Computed values

ωB97M-V//r²SCAN+rVV10 gives HfCl4 adsorbed on methylated a-SiO2 representing SiOCH, with surface densities of 2.8 nm⁻² for Si-CH3 and 1.4 nm⁻² for OH (surface cell area 1.45 nm²) (remark: not checked against measurements; one patch of a glass that a learned potential made; the slab may have a lower form) a molecular adsorption energy, E(surface + molecule) − E(surface) − E(molecule) of -1.10 eV.
r²SCAN+rVV10 gives MoO2Cl2 adsorbed on a full inhibitor layer of benzenethiol (bound by PhSH → C6H5S* + ½ H2; 2.8 per nm²), less one molecule per cell, on bare TiN(100) slab (surface cell area 1.78 nm²) (remark: not checked against measurements; its electronic state is in doubt) a molecular adsorption energy, E(surface + molecule) − E(surface) − E(molecule) of -4.02 eV.